Simulation summary

crystal & space group & system & method & result \\
\hline
TlCuZn$_{2}$O$_{4}$ & I$\bar{4}$2m, tetragonal & - & DFT-r2SCAN & cell volume per atom 13 A^3/atom \\
Cu5Te4 & P3m1 & - & r²SCAN, from the Fermi surface & mean intraband plasma frequency 2.91 eV \\
(001)-oriented ErScZr$_{2}$Ru$_{4}$ surface & P4mm, tetragonal & - & DFT-r2SCAN & specific surface energy 2.2 J/m^2 \\
low quartz (silica) & - & - & DFT-r2SCAN & net magnetization 0.0 μ_B/atom \\
TlInS2-II & R-3m & - & r²SCAN+rVV10 & shear modulus G 27 GPa; Young's modulus (Y) 70 GPa \\
TaW & P4/nmm, tetragonal & - & DFT-r2SCAN & density 17.99 g/cc; energy above the lowest-energy combination of other phases 24 meV atom⁻¹; cohesive energy per atom 8.04 eV atom⁻¹; total DOS at the Fermi energy 0.60 per eV per atom \\
Sr$_{2}$Mg$_{2}$Cu$_{3}$Zn$_{12}$ & R$\bar{3}$m, rhombohedral & - & DFT-r2SCAN & density 6.34 g/cc; energy above the lowest-energy combination of other phases 38 meV atom⁻¹; cohesive energy per atom 2.11 eV atom⁻¹; total DOS at the Fermi energy 0.34 per eV per atom \\
MgBe$_{2}$N$_{2}$ & P$\bar{3}$m1, trigonal & temperature: 300, grain: 20, mass of: Mg, mass: 11.5 & Boltzmann equation in the hybrid HSE06, with Mg's mass set to 11.5 & relative coherence contribution to the lattice thermal conductivity at 300 K (BTE, HSE06, mass of one element modified) 0.50 %; four-phonon scattering fraction for heat-carrying phonons at 300 K (BTE, HSE06, one element's mass changed) 5.5 %; median mean free path for heat conduction at 300 K from the phonon Boltzmann equation with HSE06 and a modified mass for one element 39.8 nm; κ$_{lat}$(300 K) along the a axis from the BTE with HSE06 force constants and mass substitution on one element 71.96 W m-1 K-1; κ$_{L}$ along b at 300 K (BTE, HSE06, one element's mass modified) 71.96 W m-1 K-1; HSE06 phonon thermal conductivity in the c direction at 300 K from the Boltzmann transport equation with the mass of one atomic species changed 40.77 W m-1 K-1 \\